compound & space group & case & theory & maximum site-projected spin moment [μB] \\
\hline
Sn3Mn2O8 & C2/m & (100) face, 10.0 Å thick film & r²SCAN & 4.294 \\